Computed values

Mg2GeSnN4 [Pc], +2% biaxial strain in the (001) plane, other dimensions held; DFT (PBE); electron band mass 0.18 m_e
HfPbSe2Te2, 2D sheet, fixed HfSnSe2Te2 cell; DFT-LDA (remark: doubtful); work function 5.1 eV
HfZr2Ti2N5 [R-3m, No. 166], under uniaxial strain of +2% in the [0001] direction; MS2; average DOS within approximately ±0.2 eV of the Fermi level 0.352 states/eV per atom
lutetium tritelluride, 2D sheet; DFT (PBE) (remark: doubtful); average DOS within approximately ±0.2 eV of the Fermi level 0.244 states/eV per atom
SnSiO4 [F-43m, No. 216]; MACE-MPA-0 (machine-learned potential); longitudinal wave velocity of the polycrystalline aggregate 7.276 km/s; transverse elastic wave velocity in the polycrystal 3.161 km/s; Debye temperature from elastic wave velocities 374.1 K
GaYBN3 [P3m1, No. 156]; DFT (PBE); calculated band gap 1.3 eV
La3Sc [Imm2, No. 44], under uniaxial strain of +1.2% in the [010] direction; r2SCAN meta-GGA (remark: doubtful: the average over energy may be far from the value at the Fermi level itself, and can even change the other way); average DOS within approximately ±0.2 eV of the Fermi level 1.627 states/eV per atom
In4Ga3AlN8 [P3m1, No. 156], biaxially strained by -1.5% in the (11-20) plane, cell otherwise fixed; r2SCAN meta-GGA; strain energy E_s 7.824 meV per atom; mean in-plane normal stress in the tension-positive convention -6.231 GPa
Cd3MgSe4 [P-43m, No. 215]; PET-MAD-S 1.6 (machine-learned potential); mean atomic volume 28 Å³/atom
LiCuS [P-42m]; DFT (PBEsol); electron band mass 0.15 m_e
Rb4Br3Cl [Im-3m]; GW (G0W0 from PBE); calculated band gap 6.8 eV
ScInAlN3 [P3m1, No. 156], +1% (0001) biaxial strain; DFT (PBEsol); a 3.153 Å; c 7.577 Å; density ρ 5.823 g/cm^3; average distance from each atom to its closest neighbor 2.183 Å; d_min(Sc–first shell) 2.215 Å; distance from scandium to the furthest atom in its first coordination sphere 2.228 Å